Calculated properties

- MoSi2 (space group I4/mmm), 0.2 atomic percent excess molybdenum: r²SCAN + dilute-defect thermodynamics (remark: this method missed its lab check on diffusion in compounds; may not be converged with the cell's size) Q_eff(V_Si, ⟂ c, 300 °C) = E_f + E_m 1.53 eV, effective activation energy for Si interstitial-mediated diffusion in the basal plane at 300 °C (formation + migration) 6.85 eV